Within DFT (PBEsol), magnesium silver platinum antimonide (Mg₄Ag₃PtSb₄) [P4̄3m] is found to have a volume of 22.0 Å³/atom.
Hf3ZrO [Pm-3m] was studied in hybrid DFT (HSE06), where its formation energy equals -1.04 eV/atom.
Within PET-OMAD-S (machine-learned potential), ScGaAlN3 [P-3m1] (remark: without LO-TO splitting) is found to have a highest zone-center phonon frequency of 726 cm-1.
HP1-SiS₂ was studied in rVV10, where its lowest optical phonon at the zone centre (negative if imaginary) equals 80.11 cm⁻¹.
Within PET-OMat-S (machine-learned potential), the Ag-Au-Sn compound Ag₃AuSn₂ [P3̄m1] is found to have an elastic constant C11 of 81.93 GPa, an elastic constant C12 of 71.18 GPa, an elastic constant C13 of 58.63 GPa, an elastic constant C33 of 71.59 GPa and an elastic constant C44 of -5.67 GPa.
Within hybrid DFT (HSE06), scandium gallium oxide (ScGaO₃) [R32] is found to have a mean electron effective mass of 0.44 m_e.
Within DFT (PBEsol), the La-Cu compound La₃Cu [P4/mmm] (remark: without LO-TO splitting) is found to have a highest zone-center phonon frequency of 112 cm-1.
Within DFT (PBEsol), scandium indium antimonide (Sc₂InSb) [R3̄m] is found to have a density of states within about 0.2 eV of the Fermi level of 0.490 states/eV per atom, a mean Fermi velocity of 5.073 10⁵ m/s, a shear modulus (Hill average) of 23.68 GPa, a Young's modulus (Hill average) of 62.98 GPa, an elastic constant C11 of 93.57 GPa and an elastic constant C12 of 34.17 GPa.
L12 AlCu₃ (at 3 GPa) was studied in hybrid DFT (HSE06), where its density of states within about 0.2 eV of the Fermi level equals 0.237 states/eV per atom and its mean Fermi velocity equals 13.27 10⁵ m/s.
AlB₃As₄ [R3m] (at 20 GPa) was studied in DFT (PBEsol), where its density of states within about 0.2 eV of the Fermi level equals 0.156 states/eV per atom.
HfTiO4 [I41md] was studied in DFT (r2SCAN), where its calculated band gap equals 2.78 eV. Experiment gives HfTiO4 (orthorhombic, Pbcn) an optical gap of 3.42 eV (film, annealed, indirect allowed transition, XPS Hf:Ti 0.38:0.62, optical absorption).
potassium yttrium niobium oxide (K₃YNb₂O₈) [P3̄m1] was studied in DFT (r2SCAN), where its volume equals 17.5 Å³/atom.